When the (100) surface plane of ordered Mg0.5Cd0.25Zn0.25O (space group I-42m, no. 121) (9.4 Å thick film) is calculated with r2SCAN+D3(BJ)-ATM, the ionisation energy is 6.25 eV. We ran PBEsol on Sr4ZnCdGe4O2S12 (space group P-4) and found that its polycrystalline transverse sound velocity is 2.393 km s⁻¹ and its Debye characteristic temperature from elastic data is 279.9 K. When Au3Al (space group Fmmm) is calculated with optPBE-vdW, the DOS within ~0.4 eV of E_F is 0.289 states/eV per atom. When a vanadium dopant on a Ta site (site 2 of 2) in O11 Sr1 Ta4 (space group P6322, no. 182) (substitution level 1/8) is calculated with sX-LDA, the calculated widest band gap in the vicinity of the Fermi level is 3.716 eV and the calculated energy of the lowest unoccupied state relative to the highest occupied state is 3.716 eV. We ran HSE06 on the (010) surface plane of As1 Cd1 Cs2 H1 (space group P21/m, no. 11) (6.7 Å thick film) and found that its calculated direct gap E_g,dir is 1.241 eV. We ran GW (G0W0 from PBEsol) on a neutral Zn-on-Ca antisite (site 1 of 2) in Ca3ZnO4 (space group Pmn21) (32-atom cell) and found that its calculated widest band gap in the vicinity of the Fermi level is 3.676 eV and its calculated energy of the lowest unoccupied state relative to the highest occupied state is 3.676 eV. We ran AM05 on Br4 K2 Te1 (space group I4/mmm, no. 139) (remark: doubtful) and found that its hole eff. mass (directional harmonic avg.) is 6.101 mₑ. We ran HSE12s on Hg3ZnTe4 (space group Amm2) and found that its calculated widest band gap in the vicinity of the Fermi level is 0.426 eV and its calculated energy of the lowest unoccupied state relative to the highest occupied state is 0.426 eV. We ran r2SCAN on the (10-10) surface plane of Au1 Zn5 (space group P-62m, no. 189) (4.1 Å thick film) and found that its DOS within ~0.2 eV of E_F is 0.359 states/eV per atom. When a neutral Cd vacancy (site 3 of 3) in Cd3HgTe4 (space group P3m1) (32-atom cell) is calculated with r2SCAN, the mean outward displacement of first-shell atoms from the defect site is -0.185 Å and the maximum displacement of a host atom from its unrelaxed position is 0.250 Å. We ran vdW-DF-cx on ordered In0.8Ga0.2Te (space group Immm, no. 71) (remark: doubtful: it includes the strain energy of another functional's geometry) and found that its formation energy from the elements is -0.31 eV/atom. When Cu2 Ga1 Rh1 Sc4 (space group R-3m, no. 166) is calculated with PET-OMat-S (machine-learned potential), the stiffness matrix element C44 is 38.36 GPa, the Poisson's ratio ν_H in the Hill approximation is 0.312, the aggregate compressional wave velocity V_P is 5.124 km s⁻¹, the polycrystalline transverse sound velocity is 2.676 km s⁻¹ and the Debye characteristic temperature from elastic data is 342.6 K.